Simulation summary

rhombohedral LuAu₃Te₃ (R-3c, No. 167) / HSE06 / theoretical band gap: 0.27 eV
ZrVF6 (P-31m) / r2SCAN+U / theoretical band gap: 2.73 eV
NaAlThO4 (I4mm) / r²SCAN / theoretical band gap: 3.47 eV
triclinic Be₇B₂₆ (P1, No. 1) / r2SCANh / theoretical band gap: 1.14 eV
Rb4Sn3Br12 (R-3) / r2SCAN+rVV10 / theoretical band gap: 0.50 eV
triclinic Li₂Co₂(PO₄)(P₂O₇) (P1, No. 1) / r²SCAN / theoretical band gap: 0.23 eV
monoclinic Co₂FeSe₄ (C2/m, No. 12) / r²SCAN / theoretical band gap: 0.00 eV
RbLaAlF7 (P21) / r2SCANh / theoretical band gap: 8.77 eV